[DFT-HSE06] Si vacancy with N in place of C beside it near the interface of nitrided SiO2 on the polar faces of 4H-SiC, interface 1 of nitrided SiO2 on Si-face 4H-SiC (0001), 3.2 Å into the 4H-SiC (remark: one site in one model; the defect moves or rebonds away from this site; its rebonding leaves an atom further out short of a bond; this method missed its lab check): Fermi contact term of the C-13 hyperfine interaction on the highest-spin-density atom, charge state +2 = 165.8 MHz
[DFT-HSE06] C dangling bond (backed by three C) near the SiO2/diamond(111) interface, 0.9 Å into the diamond from interface 1 (remark: one site in one model; this method missed its lab check): Fermi contact term of the C-13 hyperfine interaction on the highest-spin-density atom, charge state 0 = 222.5 MHz